According to PBEsol+U, orthorhombic HfW₂TiO₈ (Imm2) has an electronic density of states near the Fermi level (within about 0.4 eV) of 0.408 states/eV per atom.